{"compound": "Nb2Te", "space_group": "P4/nmm", "system": "neutral V_Nb center (13-fold site), calculated in a cell of 24 atoms", "method": "r2SCAN+D3(BJ)", "mean outward shift of the defect site's first shell of neighbours [Å]": -0.021, "largest shift of a host atom [Å]": 0.074}
{"compound": "Nb5S8Ta", "space_group": "Pm", "method": "r2SCAN meta-GGA", "density of states within about 0.4 eV of the Fermi level [states/eV per atom]": 0.413, "energy of mixing from Nb3S4 and Ta3S4 in the P63/m structure [meV/atom]": -2.350}
{"compound": "GeMnNi(001)", "space_group": "Pnma", "system": "7.0 Å thick", "method": "DFT (PBEsol)", "work function [eV]": 4.5}
{"compound": "aurous iodide", "space_group": "C2/m", "system": "neutral V_I center, calculated in a cell of 32 atoms", "method": "r2SCAN+D3(BJ)", "remark": "doubtful: it relaxed to a cell whose proportions differ from the given one's by over 8%", "calculated widest gap near the Fermi level [eV]": 1.377, "calculated gap between filled and empty levels [eV]": 0.000}
{"compound": "Ag3Al6Zn(10-10)", "space_group": "P-3m1", "system": "10.2 Å thick", "method": "HSE03", "calculated band gap [eV]": 0.0}
{"compound": "As2BiY3", "space_group": "P-3m1", "system": "neutral Bi_As center, calculated in a cell of 24 atoms", "method": "r2SCAN meta-GGA", "density of states within about 0.4 eV of the Fermi level [states/eV per atom]": 0.158}
{"compound": "AuCuInSn3", "space_group": "P3m1", "method": "DFT (PBEsol)", "density of states within about 0.4 eV of the Fermi level [states/eV per atom]": 0.392}
{"compound": "wolframite-type scandium orthoniobate", "space_group": "P2/c", "system": "La_Sc center, 1 in every 4 substituted", "method": "HSE06 hybrid DFT", "substitution energy [eV]": 0.7}
{"compound": "La2Rh3Si4Zn", "space_group": "P-4m2", "system": "neutral Zn_Si center (site 1 of 3), calculated in a cell of 40 atoms", "method": "HSE06 hybrid DFT", "density of states within about 0.4 eV of the Fermi level [states/eV per atom]": 0.507}
{"compound": "AgHfInS3", "space_group": "Cmcm", "method": "PET-OMat-S (machine-learned potential)", "volume [Å³ per atom]": 24}
{"compound": "Br12MoRb2W", "space_group": "R-3m", "method": "HSEsol", "net moment [μB per atom]": 0.1}
{"compound": "Co8Rh(100)", "space_group": "I4/mmm", "system": "11.2 Å thick", "method": "r2SCAN meta-GGA", "work function [eV]": 4.5}
{"compound": "AlMgPt2", "space_group": "P4/mmm", "method": "r2SCAN meta-GGA", "lattice constant a [Å]": 2.906, "lattice constant c [Å]": 7.092, "density [g/cm³]": 12.24, "mean distance to the nearest neighbour [Å]": 2.660, "shortest distance between two atoms [Å]": 2.603}
{"compound": "lithium cadmium borate(110)", "space_group": "P-1", "system": "4.4 Å thick", "method": "GAM", "remark": "doubtful: it includes the strain energy of another functional's geometry", "surface energy [J/m²]": 0.8}
{"compound": "Ga2In2S5Se(100)", "space_group": "C2", "system": "4.6 Å thick", "method": "DFT-LDA", "calculated smallest direct gap [eV]": 0.784}
{"compound": "Mg8Rh2Au", "space_group": "P-1", "system": "neutral Mg vacancy (next to 1 Au, 6 Mg and 3 Rh), 33-atom cell", "method": "HSE12", "density of states within about 0.4 eV of the Fermi level [states/eV per atom]": 0.307}
{"compound": "Hf2Ir3Y2(10-11)", "space_group": "R-3m", "system": "11.7 Å thick", "method": "DFT (PBEsol)", "density of states within about 0.2 eV of the Fermi level [states/eV per atom]": 0.614}
{"compound": "gadolinium copper oxide(100)", "space_group": "I4/mmm", "system": "7.7 Å thick", "method": "DFT (PBEsol)", "surface energy [J/m²]": 1.3}
{"compound": "Ir2RuY4", "space_group": "R-3m", "method": "HSE06 hybrid DFT", "calculated band gap [eV]": 0.0}
{"compound": "In3Ga3As4Sb2", "space_group": "Pmm2", "system": "P substituting for Sb (next to 4 In), 1 in 4", "method": "r2SCAN+D3(BJ)", "substitution energy [eV]": -0.6}
{"compound": "Al6Ru5", "space_group": "C2/m", "system": "neutral Ru_i center, 33-atom cell, Al-rich growth conditions", "method": "r2SCAN meta-GGA", "defect formation energy [eV]": -0.1}
{"compound": "Mo3Si8Ta3", "space_group": "Amm2", "method": "MACE-MPA-0 (machine-learned potential)", "bulk modulus [GPa]": 241}
{"compound": "LaMgPd2", "space_group": "R-3m", "method": "r2SCAN+SOC", "density of states within about 0.4 eV of the Fermi level [states/eV per atom]": 0.439}
{"compound": "MoRu6", "system": "(001)-oriented slab, ≈12-Å-thick layer, film plane {210} in the underlying cubic frame", "method": "DFT (PBEsol)", "work function [eV]": 4.4}
{"compound": "IrOTi3", "space_group": "Cmcm", "method": "HSE12s", "calculated band gap [eV]": 0.0}
{"compound": "Ga4SSe3", "space_group": "Pmc21", "system": "2D sheet, 2 layers thick", "method": "rVV10", "remark": "doubtful", "electron affinity [eV]": 4.6}
{"compound": "MgZrSe2", "space_group": "P63/mmc", "system": "(10-10) surface, 9.6 Å film", "method": "HISS", "calculated band gap [eV]": 0.0}
{"compound": "CsSnF3", "space_group": "Pnma", "system": "neutral F vacancy (site 2 of 3), 40-atom cell, from the pure elements", "method": "HSE06 hybrid DFT", "remark": "doubtful: it includes the strain energy of another functional's geometry", "defect formation energy [eV]": 5.0}
{"compound": "BCo2Fe(010)", "space_group": "Pnma", "system": "6.5 Å thick", "method": "PBEsol+DMFT", "largest lasting moment of a d shell in the paramagnet [μB]": 1.890, "largest instantaneous moment of a d shell [μB]": 2.387}
{"compound": "Cu2HgS4Si", "space_group": "Pmn21", "method": "HSE06 hybrid DFT", "volume [Å³ per atom]": 20}
{"compound": "Ag2AlInPd2Zr2", "space_group": "P-4m2", "method": "HSE12s", "density of states within about 0.4 eV of the Fermi level [states/eV per atom]": 0.337}
{"compound": "PSU(100)", "space_group": "P4/nmm", "system": "3.7 Å thick", "method": "PBEsol+D4", "remark": "doubtful: it includes the strain energy of another functional's geometry", "surface energy [J/m²]": 1.5}